Calculated properties

Formula & Symmetry & Theory & Calculated direct band gap [eV] & Calculated band gap including spin-orbit coupling [eV] \\
\hline
CaSi & P212121 & HSE06 & 1.01 & 0.82 \\